IrLa (No. 194); HSE06 hybrid DFT; density of states within about 0.2 eV of the Fermi energy 0.307 states/eV per atom; mean Fermi velocity ⟨vF⟩ 5.267 10⁵ m/s